Calculated properties

r2SCAN gives Ga3BP3Bi [Amm2] (remark: doubtful) a static dielectric constant ε0 of 13.8.

r2SCAN+D3(BJ) predicts that tetragonal ordered Ba0.5Sr0.25Ca0.25Te [I4/mmm] has a static dielectric constant ε0 of 14.0.

PBEsol predicts that tetragonal SnGaKS4 [I-4] (-0.75% isotropic strain within the (001) plane) has a static dielectric constant ε0 of 8.0.

PBEsol predicts that KNa2P [Immm] (remark: doubtful) has a static dielectric constant ε0 of 18.1.

r2SCAN gives rhombohedral ordered Mg0.6Zn0.4S0.6Se0.4 [R3m] (in the unit cell of Cd3Zn2S3Se2) a static dielectric constant ε0 of 8.1.

r2SCAN+D3(BJ) predicts that Sr2CdO3 [Immm] has a static dielectric constant ε0 of 26.0.

PBEsol gives wolframite-type NbScO4 [P2/c] (ε_biax = +3% in the (001) plane, all other strains zero) a static dielectric constant ε0 of 32.8.

PBEsol predicts that zinc-blende AlP (uniaxial strain ∥ [111]: +2.4%) has a static dielectric constant ε0 of 10.6. Experimentally, unstrained AlP (F-43m) has a static permittivity of 9.8 (300 K).

PBEsol gives cubic Ca4H3F5 [P-43m] a static dielectric constant ε0 of 8.4.

PBEsol predicts that tetragonal PbZrO4 [I41md] (remark: doubtful) has a static dielectric constant ε0 of 30.8.

r2SCAN gives Na2LiN9 [C2/m] a static dielectric constant ε0 of 7.5.

PBEsol gives Ba2CdB2O6 [C2/m] a static dielectric constant ε0 of 12.9.

PBEsol predicts that monoclinic AlInBeTe2Se2 [C2] (remark: doubtful) has a static dielectric constant ε0 of 11.2.

N12 predicts that γ-TeO2 [P212121] (+3% shear strain between [010] and [001]) has a static dielectric constant ε0 of 15.1. As measured, unstrained TeO2 (P41212) has a static permittivity of 23.4 (single crystal, 298 K).

PBEsol gives YLiSTe [R-3m] a static dielectric constant ε0 of 13.3.

PBEsol gives Na2CdCl4 [Cmmm] a static dielectric constant ε0 of 5.6.

LDA gives rhombohedral TaSe2H [R3m] a static dielectric constant ε0 of 11.3.

r2SCAN+D3(BJ)-ATM gives trigonal Cu2BaGeS4 [P3121] (pressurized to 3 GPa) a static dielectric constant ε0 of 9.8.

r2SCAN+D3(BJ) gives Al2SiO5 [Cmcm] a static dielectric constant ε0 of 11.0. In experiments on Al2SiO5 (sillimanite, Pnma), the static permittivity is 9.29.

PBEsol gives orthorhombic NbAg3Se2Te2 [Cmm2] a static dielectric constant ε0 of 7.5.

r2SCAN gives KNa2SbS2Se2 [Fmm2] a static dielectric constant ε0 of 9.0.

r2SCAN gives orthorhombic PtRb2Se2 [Immm] (+1.2% isotropic strain within the (100) plane) a static dielectric constant ε0 of 8.9.

PBEsol predicts that monoclinic ordered Na3AlAs1.5P0.5 [Cm] (remark: doubtful) has a static dielectric constant ε0 of 17.5.

PBEsol predicts that delafossite CuGaO2 [R-3m] has a static dielectric constant ε0 of 10.5.

PBEsol gives orthorhombic ordered Sr0.5Ca0.5TiO3 [Pmc21] a static dielectric constant ε0 of 210.7. Experimentally, Sr0.5Ca0.5TiO3 (alloy) has a static permittivity of 236 (ceramic, at 1.2 GHz).

r2SCAN+D3(BJ) gives rhombohedral ZrSc2CaO6 [R3] a static dielectric constant ε0 of 17.0.

PBEsol predicts that triclinic PbSn3Ba2O6 [P1] has a static dielectric constant ε0 of 15.3.

r2SCAN gives CsLaS2O8 [P-3m1] a static dielectric constant ε0 of 6.7.

PBEsol gives RbMgAgTe2 [I-4m2] a static dielectric constant ε0 of 11.4.

r2SCAN+D3(BJ) predicts that LiNbO3-type SnZnO3 has a static dielectric constant ε0 of 15.3.

r2SCAN+D4 predicts that rock-salt SrO [Fm-3m] (uniaxial strain ∥ [111]: -1.6%) has a static dielectric constant ε0 of 16.4. In experiments on unstrained SrO (Fm-3m), the static permittivity is 13.3 (273 K, at 2 MHz).

PBEsol predicts that tetragonal InRbS2 [I-4m2] has a static dielectric constant ε0 of 10.1.